Computed values

Methanesulfonic acid adsorbed on SiOCH model surface of methylated a-SiO2 (2.8 Si-CH3/nm², 1.4 OH/nm²) (A = 1.45 nm², P = 10 Pa) was studied in transition-state theory on r2SCAN+rVV10 (remark: not checked against measurements; one patch of a glass that a learned potential made; the slab may have a lower form), where its log10 θ_mol,eq (fractional, non-reactive) at 250 °C equals -4.9.